HSE06 hybrid DFT run on hexagonal Tl3BO3 [P6_3/m] finished: theoretical maximum bandgap in the neighbourhood of the Fermi energy = 2.112 eV, theoretical energy gap between occupied and unoccupied states = 2.112 eV
r2SCAN meta-GGA run on orthorhombic BeZn7Te8 [Amm2] finished: unit-cell edge length a = 8.571 Å, b-axis lattice constant = 8.571 Å, lattice constant c = 12.10 Å
r²SCAN+SOC run on hexagonal Ca3Pt2In3 [P-62m], (10-10) surface plane, 12.7 Å thick film (remark: doubtful) finished: N(E) within ~0.2 eV of EF = 0.527 states/eV per atom
DFT (PBEsol) run on tetragonal Hf2TiNbN4 [I-4m2], (100) surface plane, 4.4 Å thick film finished: theoretical energy gap = 0.0 eV
r²SCAN-L run on cubic NbCr [Pm-3m], neutral Cr monovacancy, in the chromium-rich limit, using a cell of 32 atoms (remark: doubtful: it includes the strain energy of another functional's geometry) finished: formation energy = 1.8 eV
r²SCAN+rVV10+SOC run on monoclinic PdAuAg4 [C2/m], neutral Ag monovacancy (next to 7 Ag, 2 Au and 3 Pd), 36-site supercell finished: N(E) within ~0.4 eV of EF = 0.270 states/eV per atom
HSE06 hybrid DFT run on HfZr2Ti2N5 [Immm], (001) surface, 15.6 Å film finished: electron work function = 3.2 eV
r²SCAN+rVV10 run on CaBi2O4 [C2/m], (001) surface, 6.1 Å film finished: VBM depth below vacuum = 5.7 eV
HSE06 hybrid DFT run on Sr4AuZn3 [Pmm2], neutral Xe interstitial, 32-atom cell, from the pure elements (remark: doubtful: it includes the strain energy of another functional's geometry) finished: formation energy = 3.3 eV
SOGGA run on hexagonal SrNiO3 [P6_3mc], (10-10) surface plane, 13.9 Å thick film (remark: doubtful: it includes the strain energy of another functional's geometry) finished: surface energy = 0.7 J/m²
DFT-LDA run on Li2NiO2, (0001) film, about 10 Å thick finished: maximum site-projected spin moment = 1.489 μ_B
TASK run on monoclinic MgPb3S3Se [Cm], (010) surface plane, 10.2 Å thick film finished: theoretical Eg (direct) = 1.821 eV
r2SCAN meta-GGA run on orthorhombic Y3NbO7 [C222_1], neutral Nb monovacancy, 44-site supercell finished: theoretical maximum bandgap in the neighbourhood of the Fermi energy = 2.267 eV, theoretical energy gap between occupied and unoccupied states = 0.037 eV
SevenNet-l3i5 (machine-learned potential) run on gamma-TiAl, K-for-Ti substitution, 1 in every 16 substituted finished: energy of substitution = 3.7 eV
MACE-MPA-0 (machine-learned potential) run on monoclinic Cs2SrPb2Se4 [C2/m], neutral Cs self-interstitial, 27 atoms per supercell, pure elements as reference finished: formation energy = -0.1 eV
r2SCAN meta-GGA run on orthorhombic Sc5As2Se2 [Cmce], Y-for-Sc substitution (next to 4 As and 2 Se), 1 in every 20 substituted finished: N(E) within ~0.4 eV of EF = 0.760 states/eV per atom
DFT (PBEsol) run on tetragonal RuPt4Pd [P4/mmm] finished: N(E) within ~0.2 eV of EF = 1.368 states/eV per atom, polycrystalline shear modulus in the Voigt-Reuss-Hill approximation = 104.1 GPa, E_VRH = 278.1 GPa, elastic stiffness coefficient c11 = 449.6 GPa, elastic stiffness coefficient c12 = 182.7 GPa, elastic stiffness coefficient c13 = 224.3 GPa
GW (G0W0 from PBE) run on trigonal ZrSn2S6 [P-31m] finished: theoretical energy gap = 1.6 eV
r²SCAN+SOC run on HfPdCu [P4/mmm], (110) surface, 7.1 Å film finished: N(E) within ~0.2 eV of EF = 0.608 states/eV per atom
r²SCAN+rVV10 run on AgNCO [P21/m], Ni substituting for Ag, 1 in 8 (remark: doubtful: it includes the strain energy of another functional's geometry) finished: energy of substitution = 0.3 eV
r2SCAN meta-GGA run on tetragonal MoPt2Ag [P4/mmm], neutral Pt-on-Mo antisite, 32-site supercell finished: N(E) within ~0.4 eV of EF = 0.568 states/eV per atom
rMS-RPBEl run on BaRhIn2 [Cmcm] finished: N(E) within ~0.2 eV of EF = 0.510 states/eV per atom
SCAN run on Zr2RuPtGe2 [Pmc21] finished: theoretical energy gap = 0.0 eV
SOGGA run on hexagonal BaAu4In6 [P-6m2] (remark: doubtful) finished: N(E) within ~0.4 eV of EF = 0.389 states/eV per atom
DFT (PBEsol) run on A15 W3Si, Al-for-Si substitution, 1 in every 8 substituted finished: N(E) within ~0.4 eV of EF = 0.434 states/eV per atom
OFR2 run on CaS2O6 [R3], sheet, 2 layers finished: VBM depth below vacuum = 8.0 eV
DFT (PBEsol) run on monoclinic In2Ga2As3Sb [Cm], (010) surface plane, 8.4 Å thick film finished: VBM depth below vacuum = 4.9 eV
BEEF-vdW run on orthorhombic Sr4Ga3Ge [Pmm2] finished: N(E) within ~0.4 eV of EF = 0.677 states/eV per atom
DFT (PBEsol) run on monoclinic Fe3Co2Pt3Ni4 [Pm], neutral Ni monovacancy (next to 3 Co, 4 Fe, 3 Ni and 2 Pt), 24 atoms per supercell, pure elements as reference finished: formation energy = 2.1 eV
r²SCAN+SOC run on Ti5TaC5 [P-1], neutral O interstitial, 33-atom cell finished: N(E) within ~0.4 eV of EF = 0.311 states/eV per atom
SG4 run on monoclinic Sr5N2S2 [C2/m] finished: harmonic mean of the directional hole effective masses = 2.063 m0
r2SCAN meta-GGA run on triclinic Y2C3N6 [P-1] finished: unit-cell edge length a = 3.775 Å, b-axis lattice constant = 5.225 Å, lattice constant c = 7.391 Å